Computed values

With DFT-r2SCAN, we obtain for CsAg3Se2 (C2/m) a formation energy of -0.54 eV/atom.
With r2SCAN+U, we obtain for MnSnO4 (Cmmm) a formation energy of -1.85 eV/atom.
With DFT-r2SCAN, we obtain for ThMnCo4 (P-6m2) a formation energy of -0.09 eV/atom.
With DFT-r2SCAN, we obtain for monoclinic strontium beryllium nitride Sr$_2$BeN$_2$ (C2/m, monoclinic) a formation energy of -0.92 eV/atom.
Calculations on orthorhombic manganese iron boride MnFeB$_3$ (Cmcm, orthorhombic) with DFT-r2SCAN yield a formation energy of -0.29 eV/atom.
Calculations on juangodoyite Na2Cu(CO3)2 (P21/c) with r2SCAN+rVV10 yield a formation energy of -1.61 eV/atom.
With r2SCAN+U, we obtain for hexagonal SrM (SrFe$_{12}$O$_{19}$) (P6$_3$/mmc, hexagonal) a formation energy of -1.80 eV/atom.
With DFT-r2SCAN, we obtain for tetragonal ZnLi$_2$GeS$_4$ (I$\bar{4}$2m, tetragonal) a formation energy of -1.02 eV/atom.
Calculations on Ca3Si2As4 (P21/c) with DFT-r2SCAN yield a formation energy of -0.99 eV/atom.
Calculations on hexagonal scandium manganese rhodium phosphide ScMn$_3$Rh$_3$P$_4$ (P$\bar{6}$m2, hexagonal) with DFT-r2SCAN yield a formation energy of -0.91 eV/atom.
Calculations on MgSiO3 (Pbcn) with DFT-r2SCAN yield a formation energy of -3.06 eV/atom. As measured, it has a formation enthalpy of -3086.2 kJ/mol for Mg2Si2O6 (protoenstatite, 298 K).
Calculations on orthorhombic silver zinc gallium telluride AgZnGaTe$_3$ (C222$_1$, orthorhombic) with DFT-r2SCAN yield a formation energy of -0.41 eV/atom.
Calculations on trigonal hafnium zirconium selenide HfZr$_2$Se$_6$ (P$\bar{3}$m1, trigonal) with DFT-r2SCAN yield a formation energy of -1.57 eV/atom.
With DFT-r2SCAN, we obtain for orthorhombic titanium tin carbide Ti$_3$SnC (Cmcm, orthorhombic) a formation energy of -0.71 eV/atom.
Calculations on tetragonal intermetallic Mn$_3$Al (I4/mmm, tetragonal) with DFT-r2SCAN yield a formation energy of -0.19 eV/atom.
Calculations on Ba3BiO6 (P21/c) with r2SCAN+rVV10 yield a formation energy of -2.20 eV/atom.
Calculations on cubic intermetallic Mn$_3$Ga (Fm$\bar{3}$m, cubic) with DFT-r2SCAN yield a formation energy of -0.16 eV/atom.
Calculations on rhombohedral intermetallic Zr$_2$Ni$_{17}$ (R$\bar{3}$m, rhombohedral) with DFT-r2SCAN yield a formation energy of -0.15 eV/atom.
Calculations on hexagonal lanthanum rhodium telluride LaRhTe (P6$_3$/mmc, hexagonal) with r2SCANh yield a formation energy of -1.39 eV/atom.
With DFT-HSE06, we obtain for monoclinic rubidium rhodium sulfide RbRh$_5$S$_8$ (C2/m, monoclinic) a formation energy of -0.79 eV/atom.
With r2SCAN+U+rVV10, we obtain for trigonal Mn$_2$GeI$_6$ (P$\bar{3}$1m, trigonal) a formation energy of -0.67 eV/atom.
With DFT-r2SCAN, we obtain for rock-salt caesium hydride a formation energy of -0.26 eV/atom. As measured, it has a formation enthalpy of -50 kJ/mol (cubic).
With r2SCAN+rVV10, we obtain for orthorhombic bismuth indium oxide BiInO$_4$ (Cmmm, orthorhombic) a formation energy of -1.36 eV/atom.
Calculations on cubic perovskite lanthanum gallium oxide with DFT-r2SCAN yield a formation energy of -2.93 eV/atom.